| Formula | Space group | Case | Method | Remark | H–P stretching force constant for the 5th to 6th nearest P atoms [eV/Å²] |
|---|---|---|---|---|---|
| zinc-blende indium monophosphide | F$\bar{4}$3m, No. 216 | interstitial hydrogen (H$_{i}$), charge -1 | hybrid DFT (HSE06) | rough, as an atom is too loosely held to be harmonic; rough, as it relaxed to another structure than r2SCAN's; that move may be an artifact of one k-point | 0.8 |